Computed values

At the PBEsol+D3(BJ) level, ZnCdGa4O8 (F-43m, no. 216) shows a CBM effective mass of 0.21 m_e.
At the GGA-PBEsol level, La3Tl3SeS2Te3 (Cm, no. 8) (remark: doubtful) shows a CBM effective mass of 1.01 m_e.
At the HSE level, BeZnCdS2Se (P21, no. 4) shows a CBM effective mass of 0.22 m_e.
At the LDA level, InSiO3 (P-31m, no. 162) shows a CBM effective mass of 0.33 m_e.
At the HISS level, AgYSSe (R3m, no. 160) shows a CBM effective mass of 0.81 m_e.
According to r²SCAN, SrAl2S4 (I422) has a CBM effective mass of 0.59 m_e.
At the TASK level, SbAlSe3 (R3m, no. 160) shows a CBM effective mass of 0.35 m_e.
According to PBEsol+D3(BJ), Cu4Si2S4TeSe (Cm, no. 8) (remark: doubtful) has a CBM effective mass of 0.30 m_e.
At the LDA+U level, ZnAlBO4 (I-4, no. 82) shows a CBM effective mass of 0.45 m_e.
At the HLE17 level, SrPbHf2O6 (Imm2, no. 44) shows a CBM effective mass of 0.73 m_e.
At the optPBE-vdW level, Mg3Be2CdTe6 (Cm, no. 8) shows a CBM effective mass of 0.17 m_e.
According to rVV10, ZnIn2Cl4 (C2/m, no. 12) has a CBM effective mass of 0.84 m_e.
According to GGA-PBEsol, GaAl3As3Sb (Cm) has a CBM effective mass of 0.27 m_e.
According to GGA-PBEsol, Zn6Se5S (P31m, no. 157) has a CBM effective mass of 0.11 m_e.
According to r²SCAN+SOC, LiAgGa2S4 (I-4, no. 82) has a CBM effective mass of 0.26 m_e.
According to mTASK, Cs2Ga2As2O (C2/m, no. 12) (remark: doubtful) has a CBM effective mass of 0.33 m_e.
According to r²SCAN+D3(BJ), Zr2Sn3S10 (P-3m1) has a CBM effective mass of 0.64 m_e.
At the MS-PBEl level, GaBAsSb (I212121) (remark: doubtful) shows a CBM effective mass of 0.17 m_e.
At the r²SCAN level, BaRhO6I (P312, no. 149) (remark: doubtful) shows a CBM effective mass of 1.25 m_e.
According to GGA-PBEsol, CaPb4Se3S2 (Cm, no. 8) (remark: doubtful) has a CBM effective mass of 0.22 m_e.
According to GGA-PBEsol, NaAg2BiBr6 (R3, no. 146) has a CBM effective mass of 1.25 m_e.
At the r²SCAN level, Mo2SnPbO8 (P21) (remark: doubtful) shows a CBM effective mass of 5.28 m_e.
According to HSE, In2Al3AsP4 (R3m) has a CBM effective mass of 0.35 m_e.
At the TASK level, In2BP3 (I-4m2) (remark: doubtful) shows a CBM effective mass of 0.30 m_e.
According to HSE, Sc2O2Se (P-3m1, no. 164) has a CBM effective mass of 0.70 m_e.
At the mBJ level, Na2SrPbCl6 (R3) shows a CBM effective mass of 2.67 m_e.
At the TASK level, Mg2AgAlTe4 (I-42m, no. 121) shows a CBM effective mass of 0.23 m_e.
According to GLLB-SC, Y2H2TeSe3 (Pm, no. 6) has a CBM effective mass of 0.88 m_e.
At the rev-vdW-DF2 level, Cu2S3 (Fdd2) shows a CBM effective mass of 0.52 m_e.
According to GGA-PBEsol, SrCaPb2TeSeS2 (Pm, no. 6) has a CBM effective mass of 0.22 m_e.
According to r²SCAN+D3(BJ), Cd3Te2Cl2 (I213) has a CBM effective mass of 0.20 m_e.
At the LDA level, Ca2YAuO6 (Fm-3m) (remark: doubtful) shows a CBM effective mass of 0.45 m_e.